DFT (PBEsol) predicts that N substituting for C in Zr2CS MAX phase (space group P63/mmc) (1 in 8) has a N(E) within ~0.4 eV of E_F of 0.240 states/eV per atom.

DFT (PBEsol) gives a silicon-for-aluminum substitution in LiRhAl₂ (space group Fm3̄m, No. 225) (1 of 16 replaced) a N(E) within ~0.4 eV of E_F of 0.362 states/eV per atom.

DFT (PBEsol) gives a neutral chromium-on-hafnium antisite defect (next to 3 C and 3 N) in CrHf₂CN₂ (space group P3m1, No. 156) (24 atoms/cell) (remark: doubtful) a N(E) within ~0.4 eV of E_F of 0.316 states/eV per atom, a spin polarisation in the vicinity of the Fermi level of -23.91 %, a total magnetic moment per cell of 6.011 Bohr magnetons and a maximum site-projected spin moment of 2.038 Bohr magnetons.

DFT (LDA) predicts that CuS (space group P4₂/mmc, No. 131) has a N(E) within ~0.4 eV of E_F of 0.372 states/eV per atom.

rSCAN predicts that a neutral Sc-on-Rh antisite in ScRh3B (space group Pm-3m) (40-atom cell) has a N(E) within ~0.4 eV of E_F of 0.376 states/eV per atom.

DFT (LDA) predicts that a copper-for-manganese substitution in a sheet of MnGa₂S₄ (1 of 4 replaced) has a N(E) within ~0.4 eV of E_F of 0.295 states/eV per atom, a spin polarisation in the vicinity of the Fermi level of 38.22 %, a total magnetic moment per cell of 12.83 Bohr magnetons and a maximum site-projected spin moment of 4.144 Bohr magnetons.

DFT (PBE) gives Mg₁₄ZnAl (space group Amm2, No. 38) a N(E) within ~0.4 eV of E_F of 0.406 states/eV per atom.

DFT (PBEsol) predicts that a nitrogen-for-germanium substitution (next to 3 Ge and 1 Sn) in ordered Sn₀.₄Si₀.₁Ge₀.₅ (space group R3m, No. 160) (dopant: N, 20%) has a N(E) within ~0.4 eV of E_F of 0.261 states/eV per atom.